Simulation summary

r2SCAN gives the 16 O atoms (those within 4 Å of the defect) at an O vacancy holding one H (charge -1; as H on metal; the missing O was bonded to 1 In, 1 Ga and 1 Zn; nearest metals In at 1.8 Å, Zn at 1.9 Å, Ga at 2.1 Å, In at 2.7 Å and In at 3.5 Å) in InGaZnO4 with an amorphous structure (remark: not checked against measurements; a learned potential made the glass; it may ionize in a larger cell; metals trap two of the electrons, and in HSE06 such forms are almost never as stable as charge +1; without the cell's charged background, about 0.2 eV higher per unit of positive charge) a mean initial-state O 1s binding-energy shift (relative to the same atoms without the defect) of -0.07 eV.